compound & case & functional & remark & shortest bond from adsorbate N to surface W [Å] \\
\hline
Zr(NMe2)4 adsorbed on bare W(110) & adsorbed without dissociation, 0.88/nm² & rev-vdW-DF2 & at best metastable, as a reacted form is lower in r2SCAN+rVV10 & 2.28 \\